MgO (Fm-3m), +1.5% uniaxial strain along [111], other dimensions held by PET-OMat-S (machine-learned potential) → energy relative to the unstrained cell 2.300 meV/atom, uniaxial stress, positive in tension 5.025 GPa
AlGa2NP2 (P3m1), +1% biaxial strain in the (0001) plane by TM (remark: doubtful: the cell isn't fully relaxed) → energy relative to the unstrained cell 4.144 meV/atom, mean in-plane stress, positive in tension 2.326 GPa
IrPtSn4 (P4/mmm), +1.6% biaxial strain in the (001) plane, other dimensions held by LDA → energy relative to the unstrained cell 9.269 meV/atom, mean in-plane stress, positive in tension 4.254 GPa
CuPt-ordered GaP0.5As0.5, +1% biaxial strain in the (0001) plane, other dimensions held by MS0 → energy relative to the unstrained cell 5.687 meV/atom, mean in-plane stress, positive in tension 1.816 GPa
HfO3Sr (Cmcm), +3% biaxial strain in the (010) plane by MACE-MPA-0 (machine-learned potential) → energy relative to the unstrained cell 22.32 meV/atom, mean in-plane stress, positive in tension 8.392 GPa
orthorhombic LaO4Ta, +3% biaxial strain in the (100) plane, other dimensions held by PET-MAD-S 1.6 (machine-learned potential) → energy relative to the unstrained cell 19.13 meV/atom, mean in-plane stress, positive in tension 7.002 GPa
Li3PSe3Te (Cm), -0.75% biaxial strain in the (100) plane by r2SCAN → energy relative to the unstrained cell 0.519 meV/atom, mean in-plane stress, positive in tension -0.433 GPa
ordered PbS0.2Se0.6Te0.2 (I4mm), -2.25% uniaxial strain along [001] by LDA → energy relative to the unstrained cell 6.175 meV/atom, uniaxial stress, positive in tension -3.391 GPa
B8 MgTe, +1% biaxial strain in the (0001) plane by r2SCAN → energy relative to the unstrained cell 1.766 meV/atom, mean in-plane stress, positive in tension 1.057 GPa
Al2Ga5P3Sb4 (R3m), +1.5% biaxial strain in the (0001) plane by PBEsol → energy relative to the unstrained cell 4.603 meV/atom, mean in-plane stress, positive in tension 1.927 GPa
ScAlCO (P63mc), +1.6% uniaxial strain along [1-100] by PBEsol → energy relative to the unstrained cell 2.677 meV/atom, uniaxial stress, positive in tension 4.788 GPa
CuAu-ordered Ga0.5Al0.5N, +1.12% shear strain between [100] and [001] by r2SCAN → energy relative to the unstrained cell 0.759 meV/atom, shear stress 1.969 GPa
1T-HfS2, +1.2% uniaxial strain along [1-100] by r2SCAN+rVV10 → energy relative to the unstrained cell 1.385 meV/atom, uniaxial stress, positive in tension 1.734 GPa
BN (F-43m), +2% uniaxial strain along [001], other dimensions held by PET-MAD-S 1.6 (machine-learned potential) → energy relative to the unstrained cell 5.313 meV/atom, uniaxial stress, positive in tension 14.41 GPa
ordered SnS1.5Se0.5 (Ima2), -2% biaxial strain in the (001) plane by PET-MAD-S 1.6 (machine-learned potential) → energy relative to the unstrained cell 6.004 meV/atom, mean in-plane stress, positive in tension -1.998 GPa
stannite-type Cu2GeTe4Zn, +1.5% uniaxial strain along [100] by r2SCAN → energy relative to the unstrained cell 0.878 meV/atom, uniaxial stress, positive in tension 0.693 GPa
O4SnZr (I-4m2), +2.4% biaxial strain in the (001) plane by PET-OMat-S (machine-learned potential) → energy relative to the unstrained cell 11.34 meV/atom, mean in-plane stress, positive in tension 5.161 GPa
TeZr (P4/nmm), -1.2% biaxial strain in the (001) plane by rVV10 → energy relative to the unstrained cell 4.460 meV/atom, mean in-plane stress, positive in tension -2.193 GPa
SrZnCdF6 (P312), -1% biaxial strain in the (0001) plane by mBEEF → energy relative to the unstrained cell 1.044 meV/atom, mean in-plane stress, positive in tension -0.921 GPa
zinc blende InSb (F-43m), +4.5% biaxial strain in the (111) plane by TPSS → energy relative to the unstrained cell 31.44 meV/atom, mean in-plane stress, positive in tension 3.088 GPa
AlGa2N3 (I-4m2), +1.6% uniaxial strain along [110] by PBEsol → energy relative to the unstrained cell 1.527 meV/atom, uniaxial stress, positive in tension 2.888 GPa
Ag2CdGeSe3Te (Cm), +1.6% biaxial strain in the (010) plane by vdW-DF2 → energy relative to the unstrained cell 2.777 meV/atom, mean in-plane stress, positive in tension 0.884 GPa
ordered In0.25Al0.75P0.25Sb0.75 (R3m), -3% uniaxial strain along [11-20] by optPBE-vdW → energy relative to the unstrained cell 6.635 meV/atom, uniaxial stress, positive in tension -2.432 GPa
MoPt2-type Pt2V, -1.5% biaxial strain in the (010) plane by MEAM (force field) → energy relative to the unstrained cell 7.886 meV/atom, mean in-plane stress, positive in tension -5.633 GPa